Formula; Case; Theory; Remark; Result
HF2⁻-mediated Si–Ge bond scission in the SiGe model cluster SiH2F-GeH3 in water; 3 further explicit waters, etchant at 1 mol/L, associative path; PBE0-D3(BJ)/SMD//B3LYP-D4; "this method missed its lab check; in ωB97M-V/SMD it lies below a neighboring minimum, so is no barrier from that side"; G_rel of the 4th TS (2 hydrogen transfers, 25 °C, zero at separated reactants) 26.2 kJ mol⁻¹
the aqueous cleavage of the Ge-O bond of Ge(OH)2F-OGe(OH)3 (a cluster model of GeO2) by water; 3 further explicit waters, in pure water, associative path; ωB97M-V/SMD//B3LYP-D4; this method missed its lab check; "G(TS4) − G(separated reactants) for Ge-O cleavage at 25 °C 19.4 kJ mol⁻¹; Gibbs free energy of the product complex relative to the separated reactants at 25 °C 10.2 kJ mol⁻¹"
aqueous reaction in which the HO2⁻ anion oxidizes the germanium–silicon bond of the SiGe model cluster Ge(SiH3)(OH)2-SiH3; 3 further explicit waters, etchant at 1 mol/L, multistep oxidation; ωB97M-V/C-PCM//B3LYP-D4; this method missed its lab check; "Gibbs energy of the fourth transition state relative to the separated reactants (Ge-O forms and O-O breaks, 25 °C) 7.8 kJ/mol; Gibbs free energy of the product complex relative to the separated reactants at 25 °C -471.3 kJ mol⁻¹"
cleavage of the Y–O bond by H3PO4 in water for the Y(OH)F(H2O)-OY(OH)2(H2O) cluster model of Y2O3; 3 further explicit waters, etchant at 1 mol/L, a path on which the metal first binds the new group; ωB97M-V/C-PCM//B3LYP-D4; "this method missed its lab check; the vibrations don't confirm a saddle; includes the metal's uptake of water; the metal may hold too few waters; forms with a further bridge, which can be much lower, were left out"; G(TS4) − G(separated reactants) for Y-O cleavage at 25 °C -161.9 kJ mol⁻¹
the aqueous oxidation of the Ge-Sn bond of GeF3-SnH3 (a cluster model of GeSn) by peracetic acid; 3 further explicit waters, etchant at 1 mol/L, multistep oxidation; LC-ωPBE-D3(BJ)/SMD//B3LYP-D4; this method missed its lab check; "Gibbs energy of the fourth transition state relative to the separated reactants (Sn-O forms and Sn-O breaks, 25 °C) 40.0 kJ/mol; Gibbs energy of the fourth intermediate relative to the separated reactants (with the bond broken and nothing in its place, 25 °C) 37.8 kJ/mol; Gibbs energy of the fifth transition state relative to the separated reactants (Ge-O forms and O-O breaks, 25 °C) 109.1 kJ/mol; Gibbs free energy of the product complex relative to the separated reactants at 25 °C -377.1 kJ mol⁻¹"
neutral aqueous hydrolysis of SiF3–OSi(OH)2F (a cluster mimicking SiO2) at the Si–O bond; 3 further explicit waters, in pure water, associative path; PBE0-D3(BJ)/SMD//B3LYP-D4; this method missed its lab check; "G(TS4) − G(separated reactants) for Si-O cleavage at 25 °C 22.1 kJ mol⁻¹; Gibbs free energy of the product complex relative to the separated reactants at 25 °C 9.1 kJ mol⁻¹"
aqueous-phase reaction of F⁻ with SiHF2-SiH3 (Si cluster model) that breaks the Si-Si bond; 3 further explicit waters, etchant at 1 mol/L, associative path; r²SCAN-D4/SMD//B3LYP-D4; "this method missed its lab check; in ωB97M-V/SMD it lies below a neighboring minimum, so is no barrier from that side"; G_rel of the 4th TS (2 hydrogen transfers, 25 °C, zero at separated reactants) 14.2 kJ mol⁻¹
aqueous cleavage of the Si-N bond of Si(NH2)3-NHSiH3 (a cluster model of silicon nitride) by water (helped by acetic acid); 3 further explicit waters, etchant at 1 mol/L, associative path; PBE0-D3(BJ)/SMD//B3LYP-D4; this method missed its lab check; "G(TS4) − G(separated reactants) for Si-N cleavage at 25 °C -8.4 kJ mol⁻¹; Gibbs free energy of the product complex relative to the separated reactants at 25 °C -98.2 kJ mol⁻¹"
aqueous cleavage of the Ge-N bond of Ge(OH)3-NHGeH3 (a cluster model of germanium oxynitride) by F⁻; 3 further explicit waters, etchant at 1 mol/L, associative path; LC-ωPBE-D3(BJ)/SMD//B3LYP-D4; this method missed its lab check; "G(TS4) − G(separated reactants) for Ge-N cleavage at 25 °C 53.8 kJ mol⁻¹; Gibbs free energy of the product complex relative to the separated reactants at 25 °C 17.5 kJ mol⁻¹"
aqueous ring-opening hydrolysis of Si(NH2)2NH(SiH2NH)2 (a cluster representing silicon nitride) via H3PO4-assisted Si–N cleavage at Si(NH2)2-NH; 3 further explicit waters, etchant at 1 mol/L, associative path; PBE0-D3(BJ)/SMD//B3LYP-D4; this method missed its lab check; "G(TS4) − G(separated reactants) for H transfer at 25 °C -26.9 kJ mol⁻¹; Gibbs free energy change from the separated reactants to the fourth intermediate (an adduct) at 25 °C -37.3 kJ mol⁻¹; relative Gibbs energy of transition state 5 (Si–N scission, 25 °C, separated reactants = 0) -22.7 kJ mol⁻¹; Gibbs free energy of the product complex relative to the separated reactants at 25 °C -86.5 kJ mol⁻¹"
aqueous cleavage of the Si-F bond of SiF3-F by HO2⁻ (keeping its O-O bond); 3 further explicit waters, etchant at 1 mol/L, associative path; ωB97M-V/C-PCM//B3LYP-D4; this method missed its lab check; "Gibbs energy of the fourth transition state relative to the separated reactants (Si-F breaks and 3 H transfers, 25 °C) -37.9 kJ/mol; Gibbs free energy of the product complex relative to the separated reactants at 25 °C -66.7 kJ mol⁻¹"
aqueous cleavage of the Ti-N bond of Ti(OOH)(OH)2-NHTi(OH)3 (a cluster model of titanium nitride in peroxide) by HO2⁻ (keeping its O-O bond); 3 further explicit waters, etchant at 1 mol/L, a path on which the metal first binds the new group; PBE0-D3(BJ)/SMD//B3LYP-D4; "this method missed its lab check; includes the metal's uptake of water; the metal may hold too few waters; forms with a further bridge, which can be much lower, were left out"; "G(TS4) − G(separated reactants) for Ti-N cleavage at 25 °C -34.6 kJ mol⁻¹; Gibbs free energy of the product complex relative to the separated reactants at 25 °C -118.2 kJ mol⁻¹"
aqueous cleavage of the Si-O bond of SiF3-OSi(CH3)3 (a cluster model of a silylated oxide or low-k film) by water (helped by H3PO4); 3 further explicit waters, etchant at 1 mol/L, associative path; ωB97M-V/SMD//B3LYP-D4; this method missed its lab check; "G(TS4) − G(separated reactants) for Si-O cleavage at 25 °C 55.9 kJ mol⁻¹; Gibbs free energy of the product complex relative to the separated reactants at 25 °C 31.6 kJ mol⁻¹"
the aqueous cleavage of the Ge-Ge bond of GeF3-GeH3 (a cluster model of germanium) by F⁻; 3 further explicit waters, etchant at 1 mol/L, associative path; LC-ωPBE-D3(BJ)/SMD//B3LYP-D4; "this method missed its lab check; in ωB97M-V/SMD it lies below a neighboring minimum, so is no barrier from that side"; G_rel of the 4th TS (2 hydrogen transfers, 25 °C, zero at separated reactants) 132.1 kJ mol⁻¹
the aqueous cleavage of the Si-N bond of Si(OSiH3)(NH2)2-NHSiH3 (a cluster model of silicon oxynitride) by HF; 3 further explicit waters, etchant at 1 mol/L, associative path; PBE0-D3(BJ)/SMD//B3LYP-D4; this method missed its lab check; "G(TS4) − G(separated reactants) for H transfer at 25 °C -15.2 kJ mol⁻¹; Gibbs free energy change from the separated reactants to the fourth intermediate (an adduct) at 25 °C -16.0 kJ mol⁻¹; relative Gibbs energy of transition state 5 (Si–N scission, 25 °C, separated reactants = 0) -9.9 kJ mol⁻¹; Gibbs free energy of the product complex relative to the separated reactants at 25 °C -84.6 kJ mol⁻¹"
Si(NH2)3-NHSi(OH)3 + H3O⁺ acid hydrolysis reaction in water (Si–N cleavage, silicon nitride cluster model); 3 further explicit waters, etchant at 1 mol/L, associative path; ωB97M-V/C-PCM//B3LYP-D4; this method missed its lab check; "G_rel of the 4th TS (3 hydrogen transfers, 25 °C, zero at separated reactants) -3.9 kJ mol⁻¹; Gibbs free energy change from the separated reactants to the fourth intermediate (an adduct) at 25 °C -50.0 kJ mol⁻¹; Gibbs energy of the hydrogen-transfer transition state TS5 referenced to infinitely separated reactants at 25 °C -46.8 kJ mol⁻¹; ΔG of the fifth intermediate (adduct) vs. separated reactants at 25 °C -52.5 kJ mol⁻¹; relative free energy of TS6 (Si-N scission, 25 °C, isolated reactants = 0) -37.9 kJ mol⁻¹; Gibbs free energy of the product complex relative to the separated reactants at 25 °C -140.8 kJ mol⁻¹"
HF2⁻-mediated Si–O bond scission in the SiO2 model cluster Si(OH)F2-OSiH3 in water; 3 further explicit waters, etchant at 1 mol/L, associative path; ωB97M-V/C-PCM//B3LYP-D4; this method missed its lab check; "G(TS4) − G(separated reactants) for Si-O cleavage at 25 °C 4.4 kJ mol⁻¹; Gibbs free energy of the product complex relative to the separated reactants at 25 °C -17.4 kJ mol⁻¹"
breaking of the Si-N bond by OH⁻(aq) in SiN_x modeled as the cluster SiF3-NHSiH3; 3 further explicit waters, etchant at 1 mol/L, associative path; ωB97M-V/C-PCM//B3LYP-D4; this method missed its lab check; "G(TS4) − G(separated reactants) for Si-N cleavage at 25 °C -41.4 kJ mol⁻¹; Gibbs free energy of the product complex relative to the separated reactants at 25 °C -100.4 kJ mol⁻¹"
oxidation of the Ge–Si bond in GeH2(SiH3)-SiH3 (a cluster model of SiGe) by aqueous H2O2 in the presence of F⁻; 3 further explicit waters, etchant at 1 mol/L, its parts already together, multistep oxidation; ωB97M-V/SMD//B3LYP-D4; this method missed its lab check; "Gibbs energy of the fourth transition state relative to the separated reactants (Ge-O forms, O-O breaks and H transfer, 25 °C) 95.2 kJ/mol; Gibbs free energy of the product complex relative to the separated reactants at 25 °C -391.6 kJ mol⁻¹"
Si(NH2)(OH)2-NHSiH3 + H3O⁺ acid hydrolysis reaction in water (Si–N cleavage, silicon nitride cluster model); 3 further explicit waters, etchant at 1 mol/L, associative path; PBE0-D3(BJ)/SMD//B3LYP-D4; this method missed its lab check; "G(TS4) − G(separated reactants) for Si-N cleavage at 25 °C -25.9 kJ mol⁻¹; Gibbs free energy of the product complex relative to the separated reactants at 25 °C -53.3 kJ mol⁻¹"
HF2⁻-mediated Si–Sn bond scission in the SiGeSn model cluster SiH2(OH)-SnH3 in water; 3 further explicit waters, etchant at 1 mol/L, direct path with no adduct; PBE0-D3(BJ)/SMD//B3LYP-D4; this method missed its lab check; "G_rel of the 4th TS (2 hydrogen transfers, 25 °C, zero at separated reactants) 14.6 kJ mol⁻¹; Gibbs free energy of the product complex relative to the separated reactants at 25 °C -66.0 kJ mol⁻¹"
the aqueous cleavage of the Si-O bond of SiF3-OSiH3 (a cluster model of SiO2) by water (helped by HF); 3 further explicit waters, etchant at 1 mol/L, associative path; DLPNO-CCSD(T)/CBS//B3LYP-D4 plus ωB97M-V/SMD solvation; this method missed its lab check; "G(TS4) − G(separated reactants) for Si-O cleavage at 25 °C 56.1 kJ mol⁻¹; Gibbs free energy of the product complex relative to the separated reactants at 25 °C 37.1 kJ mol⁻¹"
H2F3⁻-mediated Si–O bond scission in the SiO2 model cluster Si(OSiH3)F2-OSiH3 in water; 3 further explicit waters, etchant at 1 mol/L, associative path; r²SCAN-D4/SMD//B3LYP-D4; this method missed its lab check; "G(TS4) − G(separated reactants) for Si-O cleavage at 25 °C 3.5 kJ mol⁻¹; Gibbs free energy of the product complex relative to the separated reactants at 25 °C -12.0 kJ mol⁻¹"